Calculated properties

MgCd2Se3(100) surface (space group No. 12), slab thickness = 11.8 Å / HSE06 / mean nearest-neighbour distance 2.621 Å / extent of the slab's atomic coordinates along the surface normal 10.77 Å / minimum atomic pair distance r_min 2.469 Å
MgRuCo2C (space group No. 123) / HSE06 / DOS near E_F (about ±0.4 eV) 0.218 states/eV per atom / near-E_F spin polarization 6.35 % / maximum site-projected spin moment 1.593 Bohr magnetons